| compound | case | theory | remark | ¹¹⁵In HFC tensor principal value closest to zero [MHz] | indium-115 hyperfine tensor eigenvalue with the second-largest absolute value [MHz] | principal ¹¹⁵In hyperfine coupling constant of largest magnitude [MHz] |
|---|---|---|---|---|---|---|
| bixbyite In2O3 | pair made of Zr at the In position and interstitial O, charge 0, spin 1/2, on the In site with 6 O at a mean 2.19 Å, about C1 symmetry, nucleus: In with 6 O at 2.10 to 2.23 Å, 2.1 Å from the atom with the most spin | HSE | this charge is never the stable one; the isotropic part lacks core polarization | -65.3 | -65.9 | -71.0 |